At the r2SCAN+D3(BJ) level, C4Br4S3 (P-1) (-0.75% biaxial strain in the (010) plane) (remark: doubtful) shows a hole effective mass (harmonic mean over directions) of 2.984 m₀.
At the rev-vdW-DF2 level, CuGaSTe (#160) shows a ΔEf of -0.24 eV per atom.
According to DFT (LDA), MoIr (#62) has a DOS near EF (about ±0.4 eV) of 0.793 states/eV per atom.
At the DFT-PBEsol level, In2NP (#160) (at 8 GPa) shows a DOS near EF (about ±0.2 eV) of 0.122 states/eV per atom.